DFT results

When a Zn atom (bonded to 4 O; 3.25 Å from the defect) at an O vacancy with one H 2.3 Å away (charge -1; as H on metal; the missing O was bonded to 2 In and 1 Zn; the metals nearest to the vacant site are In at 1.6 Å, In at 1.8 Å, Zn at 2.3 Å, Zn at 2.8 Å and Zn at 3.3 Å) in amorphous mixed oxide of indium, gallium and zinc in the atomic proportions 2:1:2 is calculated with r²SCAN (remark: not checked against measurements; a learned potential made the glass; metals trap two of the electrons, and in HSE06 such forms are almost never as stable as charge +1; without the cell's charged background, about 0.2 eV higher per unit of positive charge; with the core hole its sign may differ), the initial-state chemical shift of the Zn 1s binding energy from its mean in the defect-free film is 0.29 eV and the initial-state contribution to the Zn 1s binding energy shift, referenced to the same atom with no defect present is 0.14 eV.
We ran r²SCAN on a Zn atom (with a share of the trapped electrons; neighbours O at 1.92, 1.96 and 2.11 Å; nearest metal Ga at 2.42 Å; 2.41 Å from the defect) at interstitial H (charge -1; as a hydroxyl; nearest metals Zn at 2.4 Å, Zn at 2.5 Å, Ga at 2.6 Å, Ga at 2.7 Å and Zn at 2.7 Å) in amorphous oxide of Ga and Zn in the atomic ratio 1:1 (remark: not checked against measurements; a learned potential made the glass; metals trap two of the electrons; includes a lasting rearrangement of the glass; without the cell's charged background, about 0.2 eV higher per unit of positive charge; with the core hole its sign may differ) and found that its initial-state chemical shift of the Zn 1s binding energy from its mean in the defect-free film is 0.26 eV and its initial-state contribution to the Zn 1s binding energy shift, referenced to the same atom with no defect present is -0.08 eV.
When a Zn atom (bonded to 4 O; 3.74 Å from the defect) at an O vacancy with one H 2.5 Å away (charge -1; as H on metal; the missing O was bonded to 2 Ga and 1 Zn; the metals nearest to the vacant site are Ga at 1.4 Å, Zn at 1.6 Å, Ga at 2.9 Å, Ga at 3.4 Å and Zn at 3.4 Å) in amorphous mixed oxide of indium, gallium and zinc in the atomic proportions 2:3:1 is calculated with r²SCAN (remark: not checked against measurements; a learned potential made the glass; metals trap two of the electrons, and in HSE06 such forms are almost never as stable as charge +1; without the cell's charged background, about 0.2 eV higher per unit of positive charge; with the core hole its sign may differ), the initial-state chemical shift of the Zn 1s binding energy from its mean in the defect-free film is -0.11 eV and the initial-state contribution to the Zn 1s binding energy shift, referenced to the same atom with no defect present is -0.10 eV.
We ran r²SCAN on a Zn atom (bonded to 4 O; 3.51 Å from the defect) at an O vacancy with one H 2.3 Å away (charge -1; as H on metal; the missing O was bonded to 1 Ga and 3 Zn; the metals nearest to the vacant site are Ga at 1.5 Å, Zn at 1.7 Å, Zn at 1.7 Å, Zn at 2.6 Å and In at 3.4 Å) in amorphous In-Ga-Zn oxide (In:Ga:Zn = 1:3:6) (remark: not checked against measurements; a learned potential made the glass; metals trap two of the electrons, and in HSE06 such forms are almost never as stable as charge +1; without the cell's charged background, about 0.2 eV higher per unit of positive charge; with the core hole its sign may differ) and found that its initial-state chemical shift of the Zn 1s binding energy from its mean in the defect-free film is -0.26 eV and its initial-state contribution to the Zn 1s binding energy shift, referenced to the same atom with no defect present is -0.03 eV.